Simulation summary

Al3Au4AgY2 in P-4m2; DFT (r2SCAN); Al 3p orbital occupancy per atom: 2.5; centre of gravity of the occupied Al 3p states with respect to the Fermi energy: -3.29 eV
CaFeIrSi2 in I-4m2; DFT (r2SCAN); Fe 3d orbital occupancy per atom: 6.9; centre of gravity of the occupied Fe 3d states with respect to the Fermi energy: -2.37 eV; Ir 5d orbital occupancy per atom: 8.2; centre of gravity of the occupied Ir 5d states with respect to the Fermi energy: -3.56 eV; Si 3p orbital occupancy per atom: 3.2; centre of gravity of the occupied Si 3p states with respect to the Fermi energy: -3.72 eV
SnPd6Sb2 in P-62m; DFT (r2SCAN); Sb 5s orbital occupancy per atom: 1.6; centre of gravity of the occupied Sb 5s states with respect to the Fermi energy: -10.27 eV; Sb 5p orbital occupancy per atom: 3.2; centre of gravity of the occupied Sb 5p states with respect to the Fermi energy: -4.68 eV
CeScSi-type TiGdGe; DFT (r2SCAN); Ge 4s orbital occupancy per atom: 1.4; centre of gravity of the occupied Ge 4s states with respect to the Fermi energy: -8.48 eV; Ge 4p orbital occupancy per atom: 3.2; centre of gravity of the occupied Ge 4p states with respect to the Fermi energy: -2.24 eV
Ga2AgSc3 in P4/mmm; DFT (r2SCAN); Ga 4p orbital occupancy per atom: 2.5; centre of gravity of the occupied Ga 4p states with respect to the Fermi energy: -2.59 eV
Mo6EuS8 in R-3; DFT (r2SCAN); Eu 5d orbital occupancy per atom: 1.4; Eu 4f orbital occupancy per atom: 6.7; centre of gravity of the occupied Eu 4f states with respect to the Fermi energy: -0.50 eV; Mo 4d orbital occupancy per atom: 5.1; centre of gravity of the occupied Mo 4d states with respect to the Fermi energy: -2.63 eV; S 3p orbital occupancy per atom: 4.5
Ti4As3 in I-43d; DFT (r2SCAN); Ti 3d orbital occupancy per atom: 3.0; centre of gravity of the occupied Ti 3d states with respect to the Fermi energy: -2.20 eV; As 4s orbital occupancy per atom: 1.5; centre of gravity of the occupied As 4s states with respect to the Fermi energy: -12.14 eV; As 4p orbital occupancy per atom: 3.9; centre of gravity of the occupied As 4p states with respect to the Fermi energy: -4.26 eV
TiPbTlBr6 in P1; r2SCAN+U+rVV10; Ti 3d orbital occupancy per atom: 2.4; Ti 3d-band center vs. VBM (occupied states): -2.09 eV; Br 4p orbital occupancy per atom: 5.4; Br 4p-band center vs. VBM (occupied states): -2.48 eV
U2LiRb3Se6 in C2/m; r2SCAN+rVV10; Rb 4p orbital occupancy per atom: 6.0; centre of gravity of the occupied Rb 4p states with respect to the Fermi energy: -11.72 eV; U 6d orbital occupancy per atom: 2.4; U 5f orbital occupancy per atom: 2.9; centre of gravity of the occupied U 5f states with respect to the Fermi energy: -1.05 eV; Se 4p orbital occupancy per atom: 4.7
In2Pt4LaCa in P-6m2; DFT (r2SCAN); In 5s orbital occupancy per atom: 1.3; centre of gravity of the occupied In 5s states with respect to the Fermi energy: -6.08 eV; In 5p orbital occupancy per atom: 2.1; centre of gravity of the occupied In 5p states with respect to the Fermi energy: -3.43 eV
K6O5AsCl in F-43m; DFT (r2SCAN); K 3p orbital occupancy per atom: 6.0; K 3p-band center vs. VBM (occupied states): -13.31 eV; As 4s orbital occupancy per atom: 0.5; As 4s-band center vs. VBM (occupied states): -8.73 eV; As 4p orbital occupancy per atom: 1.2; As 4p-band center vs. VBM (occupied states): -5.25 eV
ZnLi4H6 in Cc; DFT (r2SCAN); Zn 3d orbital occupancy per atom: 10; Zn 3d-band center vs. VBM (occupied states): -5.47 eV; H 1s orbital occupancy per atom: 1.6; H 1s-band center vs. VBM (occupied states): -1.71 eV
Pd7As2Te in I4/mmm; DFT (r2SCAN); Te 5s orbital occupancy per atom: 1.8; centre of gravity of the occupied Te 5s states with respect to the Fermi energy: -12.10 eV; Te 5p orbital occupancy per atom: 4.0; centre of gravity of the occupied Te 5p states with respect to the Fermi energy: -4.82 eV
NbZr14Hf in Amm2; DFT (r2SCAN); Hf 5d orbital occupancy per atom: 3.0; centre of gravity of the occupied Hf 5d states with respect to the Fermi energy: -1.69 eV; Zr 4d orbital occupancy per atom: 3.1; centre of gravity of the occupied Zr 4d states with respect to the Fermi energy: -1.62 eV; Nb 4d orbital occupancy per atom: 4.3; centre of gravity of the occupied Nb 4d states with respect to the Fermi energy: -1.70 eV
C6H16N6O10Zn in C2/c; r2SCAN+rVV10; Zn 3d orbital occupancy per atom: 10; Zn 3d-band center vs. VBM (occupied states): -3.78 eV; C 2p orbital occupancy per atom: 1.8; C 2p-band center vs. VBM (occupied states): -6.14 eV; O 2p orbital occupancy per atom: 4.8; O 2p-band center vs. VBM (occupied states): -3.44 eV
Zr2CoH5 in P4/ncc; DFT (r2SCAN); Zr 4d orbital occupancy per atom: 3.2; centre of gravity of the occupied Zr 4d states with respect to the Fermi energy: -3.32 eV; Co 3d orbital occupancy per atom: 7.9; centre of gravity of the occupied Co 3d states with respect to the Fermi energy: -2.29 eV; H 1s orbital occupancy per atom: 1.1; centre of gravity of the occupied H 1s states with respect to the Fermi energy: -6.66 eV
Cd4KAs3 in R-3m; r2SCAN+rVV10; K 3p orbital occupancy per atom: 6.0; centre of gravity of the occupied K 3p states with respect to the Fermi energy: -14.40 eV; Cd 4d orbital occupancy per atom: 10; centre of gravity of the occupied Cd 4d states with respect to the Fermi energy: -9.01 eV; As 4s orbital occupancy per atom: 1.8; centre of gravity of the occupied As 4s states with respect to the Fermi energy: -10.75 eV
Al3Mo in C2/m; DFT (r2SCAN); Mo 4d orbital occupancy per atom: 5.8; centre of gravity of the occupied Mo 4d states with respect to the Fermi energy: -2.21 eV; Al 3p orbital occupancy per atom: 2.1; centre of gravity of the occupied Al 3p states with respect to the Fermi energy: -4.03 eV
cubic PbHfO3 in Pm-3m; DFT (r2SCAN); O 2p orbital occupancy per atom: 5.0; O 2p-band center vs. VBM (occupied states): -1.87 eV
TaSr3As4 in Pnma; r2SCAN+rVV10; Ta 5d orbital occupancy per atom: 4.0; centre of gravity of the occupied Ta 5d states with respect to the Fermi energy: -2.56 eV; As 4s orbital occupancy per atom: 1.7; centre of gravity of the occupied As 4s states with respect to the Fermi energy: -10.45 eV; As 4p orbital occupancy per atom: 4.2; centre of gravity of the occupied As 4p states with respect to the Fermi energy: -2.40 eV
Cu2Sc7Se2 in Imm2; DFT (r2SCAN); Sc 3d orbital occupancy per atom: 1.9; centre of gravity of the occupied Sc 3d states with respect to the Fermi energy: -1.55 eV; Cu 3d orbital occupancy per atom: 9.6; centre of gravity of the occupied Cu 3d states with respect to the Fermi energy: -3.58 eV; Se 4p orbital occupancy per atom: 4.8; centre of gravity of the occupied Se 4p states with respect to the Fermi energy: -4.97 eV
AlTa6Ge in Pm-3; DFT (r2SCAN); Ta 5d orbital occupancy per atom: 4.1; centre of gravity of the occupied Ta 5d states with respect to the Fermi energy: -2.02 eV; Al 3p orbital occupancy per atom: 2.4; centre of gravity of the occupied Al 3p states with respect to the Fermi energy: -2.86 eV; Ge 4s orbital occupancy per atom: 1.3; centre of gravity of the occupied Ge 4s states with respect to the Fermi energy: -9.57 eV
ZnPdY in Pnma; DFT (r2SCAN); Y 4d orbital occupancy per atom: 2.2; centre of gravity of the occupied Y 4d states with respect to the Fermi energy: -2.36 eV; Pd 4d orbital occupancy per atom: 9.4; centre of gravity of the occupied Pd 4d states with respect to the Fermi energy: -3.53 eV; Zn 3d orbital occupancy per atom: 10; centre of gravity of the occupied Zn 3d states with respect to the Fermi energy: -7.29 eV
Pt2TiCa in P4/mmm; DFT (r2SCAN); Ti 3d orbital occupancy per atom: 2.8; centre of gravity of the occupied Ti 3d states with respect to the Fermi energy: -2.91 eV; Pt 5d orbital occupancy per atom: 9.1; centre of gravity of the occupied Pt 5d states with respect to the Fermi energy: -3.62 eV